When a surface Zn atom (bonded to 3 O, and to C of the adsorbate; 1.7 Å below the adsorbate-free surface's top heavy atom) beside reacted MgCp2 (split into C5H5Mg (on O and Zn) and C5H5 (on In)) on pristine am-InGaZnO4 surface (coverage 0.86 per nm²) is calculated with HSE06 ΔSCF on r2SCAN+rVV10 geometries (remark: its lab check passed, but had no case like this; one small patch, and a learned potential made the glass; other products may be lower), the binding energy offset of the zinc 2p3/2 photoemission peak from the substrate's own peak is 0.32 eV.